Formula, Symmetry, Case, Method, Remark, Result
Pd4CuAl3, P4/mmm, "neutral Pd-on-Al antisite (14-fold site), 32-atom cell", r²SCAN, -, mean outward shift of the defect site's first shell of neighbours 0.041 Å; largest shift of a host atom 0.097 Å
GdCu₂In, -, "(110) slab, about 9 Å thick, with Lu for the outermost Gd", r²SCAN, doubtful: this method may have relaxed the cell to another structure than the given one, work function 3.96 eV